DFT results

| Formula | Space group | Case | Method | Remark | Result |
|---|---|---|---|---|---|
| C54 TiSi2 | - | - | DFT (LDA) | - | average DOS within approximately ±0.2 eV of the Fermi level 0.360 states/eV per atom |
| NbSiC2 | P63mc | (10-10) surface, 8.3 Å film | r2SCAN+rVV10 | - | average DOS within approximately ±0.2 eV of the Fermi level 0.307 states/eV per atom |
| (11-20) MgCu3 surface | R-3m | 6.8 Å film | revPBE | - | average DOS within approximately ±0.2 eV of the Fermi level 0.334 states/eV per atom |
| (11-20) TaNbC surface | P3m1 | 4.7 Å film | DFT (LDA) | - | average DOS within approximately ±0.2 eV of the Fermi level 0.798 states/eV per atom |
| MnP-type NiGe | - | - | DFT (LDA) | - | average DOS within approximately ±0.2 eV of the Fermi level 0.289 states/eV per atom |
| Ge2P2Te | P-3m1 | sheet, 2 layers | DFT (LDA) | - | average DOS within approximately ±0.2 eV of the Fermi level 0.384 states/eV per atom |
| HfTi2N3 | I4/mmm | (110) surface, 6.5 Å film | WC | - | average DOS within approximately ±0.2 eV of the Fermi level 0.357 states/eV per atom |
| α′-Ag3In | Pm-3m | (111) surface, 7.2 Å film | DFT-PBE | doubtful | average DOS within approximately ±0.2 eV of the Fermi level 0.497 states/eV per atom |
| (100) Cr2In surface | I4/mmm | 9.0 Å film | DFT-r2SCAN | - | average DOS within approximately ±0.2 eV of the Fermi level 0.645 states/eV per atom |
| (11-20) HfNbC2 surface | P-6m2 | 8.0 Å film | DFT-r2SCAN | - | average DOS within approximately ±0.2 eV of the Fermi level 0.459 states/eV per atom |
| SnGe3 | R3m | - | DFT (LDA) | - | average DOS within approximately ±0.2 eV of the Fermi level 0.059 states/eV per atom |
| (0001) hcp Ni surface | - | 8.0 Å film | vdW-DF-C09 | - | average DOS within approximately ±0.2 eV of the Fermi level 1.978 states/eV per atom; spin polarisation in the vicinity of the Fermi level -82.71 %; max. atomic spin moment ms 0.664 Bohr magnetons |
| ε-Au3In | - | - | DFT-PBE | - | average DOS within approximately ±0.2 eV of the Fermi level 0.311 states/eV per atom |
| VTaC2 | R-3m | (11-20) surface, 7.7 Å film | DFT-PBE | - | average DOS within approximately ±0.2 eV of the Fermi level 0.645 states/eV per atom |
| (100) MoGeSi surface | I4mm | 4.9 Å film | DFT-PBE | - | average DOS within approximately ±0.2 eV of the Fermi level 0.558 states/eV per atom |
| (100) CaC2-type LuC2 surface | - | 3.5 Å film | revPBE+D3(BJ) | - | average DOS within approximately ±0.2 eV of the Fermi level 0.250 states/eV per atom |
| B1 ZrC | - | - | WC | - | average DOS within approximately ±0.2 eV of the Fermi level 0.156 states/eV per atom; mean Fermi velocity ⟨vF⟩ 5.582 10⁵ m/s |
| CaF2-type NiSi2 | - | - | DFT (LDA) | - | average DOS within approximately ±0.2 eV of the Fermi level 0.305 states/eV per atom; mean Fermi velocity ⟨vF⟩ 6.940 10⁵ m/s |
| PtCu2Al2 | - | (001) surface slab, about 13 Å thick ({110} on the underlying tetragonal axes), with Ni for the outermost Cu | DFT-r2SCAN | - | average DOS within approximately ±0.2 eV of the Fermi level 0.299 states/eV per atom |
| (010) HfTi surface | Cm | 4.6 Å film | DFT-PBEsol | - | average DOS within approximately ±0.2 eV of the Fermi level 1.581 states/eV per atom |
| NaTiWO4 | P3m1 | - | optB86b-vdW | - | average DOS within approximately ±0.2 eV of the Fermi level 0.442 states/eV per atom; spin polarisation in the vicinity of the Fermi level 40.04 %; max. atomic spin moment ms 0.565 Bohr magnetons |
| CaCd3 | Pm-3m | - | revPBE | - | average DOS within approximately ±0.2 eV of the Fermi level 0.574 states/eV per atom |
| ZrTe2 | P-3m1 | sheet, 2 layers | r2SCAN+D3(BJ)+SOC | - | average DOS within approximately ±0.2 eV of the Fermi level 0.279 states/eV per atom |
| TiSnS4 | P2/m | sheet, 2 layers | PBE+D3(BJ) | doubtful | average DOS within approximately ±0.2 eV of the Fermi level 0.137 states/eV per atom |